Calculated properties

CaIr2Zn4 (space group I4/mmm) by r²SCAN → colour CIELAB (L*) 75, colour CIELAB (a*) 3, colour CIELAB (b*) 12, colour CIELAB (C*) 13